Task: estimate the r²SCAN result for NdCd4 (Imma) (remark: 4f moments left out).
Answer: net moment 0.00 μB/atom

Task: estimate the r²SCAN result for the (10-13) surface of ScHfB4 (P6/mmm).
Answer: surface energy 3.12 J/m2